Calculated properties

DFT (LDA) gives Zn₂CdF₂Br₄ [#139] a directionally averaged hole effective mass (harmonic mean) of 0.820 m_e.
MACE-MPA-0 (machine-learned potential) predicts that the (001) facet of Pd₂GeSi [#11] (t_film = 6.3 Å) has an E_surf of 1.02 J m⁻².
PET-OMat-S (machine-learned potential) predicts that the (0001) surface of Ni3S2 [R32] (9.3 Å film) has an E_surf of 1.14 J m⁻².
DFT-PBE predicts that a neutral missing C atom (next to 6 Ta) in TiTaC₂ [#166] (vs. pure elements, 32 atoms/cell) (remark: doubtful: it includes the strain energy of another functional's geometry) has a formation enthalpy of 0.63 eV.
r2SCAN+rVV10 predicts that a neutral Mn vacancy (11-fold site) in Mn3P2 [C2/m] (30-atom cell) has a density of electronic states g(E) within roughly 0.4 eV on either side of the Fermi level of 0.635 states/eV per atom, a spin polarisation near the Fermi level of -4.53 %, a total magnetic moment per cell of 41.73 μB and a largest local spin magnetic moment μ_spin of 3.014 μB.
DFT-PBE gives a neutral Ti vacancy in zinc-blende TiC [F-43m] (32-atom cell) a total magnetic moment per cell of 2 μB and a largest local spin magnetic moment μ_spin of 0.300 μB.
DFT-PBEsol predicts that a neutral H interstitial in tetragonal perovskite BaTiO₃ (vs. pure elements, 40 atoms/cell) has a formation enthalpy of 3.27 eV.
DFT-PBEsol predicts that the (112̄0) facet of rhombohedral LiNbO₃ [#161] (t_film = 10.1 Å) has a VBM depth below vacuum of 6.89 eV.
DFT-r2SCAN predicts that cubic GaSb has a volume per atom of 28.7 Å3/atom.
DFT-PBE predicts that an Al-on-Ge substitution in Ta₂W₂GeSi₇ [#8] (1 in every 4 substituted) (remark: doubtful: it includes the strain energy of another functional's geometry) has a substitutional energy of -0.17 eV.
MACE-MPA-0 (machine-learned potential) predicts that the (001) facet of NaCl-type ThN (t_film = 12.8 Å) has an E_surf of 1.04 J m⁻².
DFT-PBE predicts that rutile MoO₂ has a formation energy of -1.75 eV atom⁻¹. In the lab, it shows a formation enthalpy of -130 kcal/mol (tetragonal, TiO2 type, 298 K).
DFT (LDA) predicts that the (010) facet of In₂GaAl₂As₅ [#8] (t_film = 4.1 Å) has a CBM depth below vacuum of 3.71 eV.
DFT (LDA) predicts that a neutral missing Ag atom in Li₃Ag [#225] (32-atom supercell, Ag-rich conditions) has a formation enthalpy of 0.87 eV.
PBE+D3(BJ) predicts that the (110) facet of antifluorite Mg₂Sn [#225] (t_film = 7.1 Å) (remark: doubtful: it includes the strain energy of another functional's geometry) has an E_surf of 0.86 J m⁻².
SevenNet-0 (machine-learned potential) predicts that MoCoSi [#216] has a minimum optical phonon frequency ω_min at the Γ point (imaginary modes negative) of 140.3 cm⁻¹.